According to r²SCAN+rVV10//rev-vdW-DF2, CH$_3$CH$_2$CH* → CH$_3$CH$_2$C* + H* on the Mo/N-terminated β-Mo$_2$N(001) surface (remark: the same calculation in rev-vdW-DF2 missed its lab check) has an activation barrier from the adsorbed reactant of 0.02 eV. At the r²SCAN+rVV10//rev-vdW-DF2 level, the dissociation of adsorbed CH$_3$C(C)CCH$_2$ into adsorbed CH$_3$CC and adsorbed CH$_2$C on the Ru/Si-terminated (110) surface of CsCl-type RuSi (remark: the same calculation in rev-vdW-DF2 missed its lab check) shows an activation barrier from the adsorbed reactant of 1.15 eV.